DFT results

r2SCAN with a full core hole predicts that an O atom (neighbours Ga at 1.86 Å (which has 4 O), Zn at 2.02 Å (4 O), In at 2.19 Å (5 O), In at 2.26 Å (6 O); 2.57 Å from the defect) at an O vacancy (charge 0; the missing O was bonded to 2 In, 1 Ga and 1 Zn; nearest metals In at 2.1 Å, Zn at 2.2 Å, In at 2.3 Å, Ga at 2.4 Å and Zn at 3.3 Å) in am-InGaZnO4 (remark: such values missed their lab check; a learned potential made the glass) has an O K-edge absorption onset shift relative to the same atom without the defect of -0.22 eV and a centre-of-gravity shift of the O K-edge absorption spectrum with respect to the same atom in the defect-free cell of 0.01 eV. r2SCAN meta-GGA gives a symmetric Σ = 11 [1-10] tilt boundary on the (332) plane of b.c.c. Fe (remark: this method missed its lab check; r2SCAN probably overstates its magnetism) a grain boundary energy of 1.194 J/m2 and a grain boundary expansion (excess volume per unit area) of 0.20 Å.